crystal & symmetry & case & method & remark & result \\
\hline
CdNa$_4$N$_2$ & R-3m & - & r²SCAN & doubtful & hole effective mass (harmonic mean over directions) 2.477 m_0 \\
Ba$_3$SiSeS$_3$O & R3m & - & LDA & - & atomic volume 27.0 Å^3/atom \\
InZnTiNb & P4mm & - & PET-OMat-S (machine-learned potential) & - & formation energy per atom -0.10 eV per atom \\
FeMnNb$_4$Ta$_4$ & Cmmm & +1.6% uniaxial strain along [010] & HSE06 & - & computed electronic band gap 0.00 eV \\